We ran PBEsol on HSE06 geometries on the model's 4 N atoms bonded to three Ga and one H in the GaN in a stack of SiO2/GaN system (polar GaN orientations) (remark: atoms' shifts narrowly missed their lab check; one small model of the interface) and found that its mean initial-state N 1s binding-energy shift (relative to the mean line inside the GaN) is -0.06 eV, its lowest initial-state N 1s binding-energy shift (relative to the mean line inside the GaN) is -0.22 eV and its highest initial-state N 1s binding-energy shift (relative to the mean line inside the GaN) is 0.05 eV.

We ran PBEsol on r²SCAN geometries on the model's 60 N atoms bonded to six Ti in the electrode in a stack of (001)-oriented monoclinic HfO2 between two (111)-oriented TiN electrodes (remark: atoms' shifts narrowly missed their lab check; one small model of the interface) and found that its mean initial-state N 1s binding-energy shift (relative to the mean line inside the electrode) is 0.21 eV, its lowest initial-state N 1s binding-energy shift (relative to the mean line inside the electrode) is -0.07 eV and its highest initial-state N 1s binding-energy shift (relative to the mean line inside the electrode) is 0.46 eV.

We ran PBEsol on HSE06 geometries on the model's 7 N atoms bonded to two Si and one Ga in the amorphous Si3N4 in a stack of Si3N4/Al0.25Ga0.75N system (polar Al0.25Ga0.75N orientations) (remark: atoms' shifts narrowly missed their lab check; one small model of the interface; includes this model's interface dipole) and found that its mean initial-state N 1s binding-energy shift (relative to the mean line inside the Al0.25Ga0.75N) is -0.82 eV, its lowest initial-state N 1s binding-energy shift (relative to the mean line inside the Al0.25Ga0.75N) is -1.02 eV and its highest initial-state N 1s binding-energy shift (relative to the mean line inside the Al0.25Ga0.75N) is -0.40 eV.